Simulation summary

Within PET-OMat-S (machine-learned potential), orthorhombic Al2As3In (Cmc2_1) is found to have a Debye temperature from elastic constants of 314.1 K.